Computed values

Formula; Case; Method; Remark; Result
unsupported (101) thin film of I41/amd anatase TiO₂ with a thickness of 6 metal-atom layers; (2×1) slab cell, clean, 2 Dy-for-Ti substitution and 1 V_O per 39 Å² surface unit cell, dopants in the surface cation plane; one-shot HSE06 on r2SCAN+rVV10 orbitals and geometries; "not checked against measurements; the k-mesh can miss a band edge; 4f levels left out"; "ionisation energy (face near the dopants) 7.16 eV; ionisation energy (far face) 8.39 eV"
free-standing α-PbO₂-type (Pbcn) TiO₂(001) slab with 2 cation layers; bare slab, Miller indices for a 4.5 × 5.5 × 4.9 Å cell; r2SCAN+rVV10; "not checked against measurements; the film left that phase as it relaxed, and what it became depends on the search; the k-mesh can miss a band edge"; "ionisation energy (mean of both faces) 8.98 eV; electron affinity (mean of both faces) 5.25 eV; calculated band gap (counting any surface states) 3.7 eV"
a free-standing (111) film of 8 cation layers cut from non-polar orthorhombic (Pbcn) Hf0.5Zr0.5O2; indexed on a 4.9 × 5.7 × 5.2 Å cell, Hf and Zr in alternate planes, bare; r2SCAN+rVV10; "the same calculation in HSE06 missed its lab check; it may have no barrier to the lower form; only metastable; the k-mesh can miss a band edge"; "ionisation energy (from the bulk band edge, face with the higher vacuum level) 7.87 eV; ionisation energy (from the bulk band edge, face with the lower vacuum level) 7.62 eV"
freestanding nanosheet of polar Pmn2_1-phase HfO₂ with (011) faces and 5 cation layers; indices for (a, b, c) = (3.4, 5.1, 3.8) Å, substitutional NH on O sites, 2 per 43 Å² on each side; one-shot HSE06 on r2SCAN+rVV10 orbitals and geometries; "not checked against measurements; it may have no barrier to the lower form; sensitive to the arrangement of H; only metastable; the k-mesh can miss a band edge"; "ionisation energy (polarization's positive face) 4.09 eV; ionisation energy (polarization's negative face) 6.26 eV; electron affinity (polarization's positive face) 1.23 eV; electron affinity (polarization's negative face) 3.40 eV; calculated band gap (counting any surface states) 2.9 eV"